The (111) surface of 3C-metallic silver (7.2 Å film) was studied in LDA, where its work function equals 4.85 eV. Experiment gives it a work function of 4.6 eV (single crystal, (111) face, UPS secondary electron cutoff). Within PBE, the (100) surface of orthorhombic NiPdSi2 (Pmn2_1) (6.8 Å film) is found to have a work function of 4.50 eV.